DFT results

compound; space group; functional; result
Sc₅Se₇; C2/m, No. 12; r2SCAN+rVV10; "volumetric mass density 4.90 g/cm^3; energy above the convex hull of competing phases 58 meV atom⁻¹; atomization energy per atom 5.25 eV/atom; N(EF) 0.24 per eV per atom"
Sc3NiGe3; C2/m; r2SCAN; "volumetric mass density 5.56 g/cm^3; energy above the convex hull of competing phases 4 meV atom⁻¹; atomization energy per atom 4.92 eV/atom; N(EF) 0.43 per eV per atom"
ZrIrSn; P-62m; r2SCAN; "volumetric mass density 11.55 g/cm^3; energy above the convex hull of competing phases 18 meV atom⁻¹; atomization energy per atom 6.17 eV/atom; N(EF) 0.15 per eV per atom"
MgAl10O16; Cm; r2SCAN; "volumetric mass density 3.66 g/cm^3; energy above the convex hull of competing phases 56 meV atom⁻¹; atomization energy per atom 6.32 eV/atom"
RuZrSb; F4̄3m, No. 216; r2SCAN; "volumetric mass density 8.29 g/cm^3; energy above the convex hull of competing phases 60 meV atom⁻¹; atomization energy per atom 5.51 eV/atom; N(EF) 1.32 per eV per atom"
ThLa₃N₄; Pm3̄m, No. 221; r2SCAN; "volumetric mass density 8.05 g/cm^3; energy above the convex hull of competing phases 42 meV atom⁻¹; atomization energy per atom 6.20 eV/atom; N(EF) 0.19 per eV per atom"
Zn₄Ti; Imma, No. 74; r2SCAN+rVV10; "volumetric mass density 7.14 g/cm^3; energy above the convex hull of competing phases 22 meV atom⁻¹; atomization energy per atom 2.50 eV/atom; N(EF) 0.53 per eV per atom"
zirconium monoarsenide; I4₁md, No. 109; r2SCAN; "volumetric mass density 6.70 g/cm^3; atomization energy per atom 5.48 eV/atom; N(EF) 0.346 per eV per atom"